- a-SiO2 surface at a coverage of 4.1 OH/nm², band of the C-C stretch of CH3 bonded to C (the lower in wavenumber of 2 such; 2 modes per cell) at the reacting site after the step O-H* + SiMe3(NEt2) → O-SiMe2(NEt2)* + CH4, cell covering 1.5 square nanometres: DFT-PBEsol (remark: such values missed their lab check in r2SCAN+rVV10; one small patch, and a learned potential made the glass; the product may have lower forms) harmonic wavenumber (intensity-weighted mean) 876 cm-1